r2SCAN gives Ti2Ta2Mo3 in C2/m, monoclinic a states at the Fermi level of 1.05 per eV per atom. r2SCAN gives GdTaSi in P4/nmm, tetragonal a states at the Fermi level of 0.25 per eV per atom. r2SCAN gives ordered Hf0.5Ti0.5TaB2 in Pmm2, orthorhombic a states at the Fermi level of 0.41 per eV per atom. r2SCAN predicts that Mg2Au5Ga in I4/mmm, tetragonal has a states at the Fermi level of 0.26 per eV per atom.